DFT results

Crystal; Case; Theory; Remark; Reaction barrier measured from the adsorbed initial state [eV]; Transition-state energy minus the sum of the isolated reactant energies [eV]; Reverse activation energy [eV]; Overall activation barrier ΔE‡ (largest uphill difference between any state and a subsequent one) [eV]
α-cristobalite SiO2(101) with 4.9 Si-H per nm²; etch step (*O)3SiH + H2O(g) → (*O)2SiH(OH) + *OH (H2O breaking the Si-O back bond), 1.63 nm² surface cell; rev-vdW-DF2//r2SCAN+rVV10; r2SCAN+rVV10 missed its lab check on barriers; 1.37; 1.15; 0.60; 1.37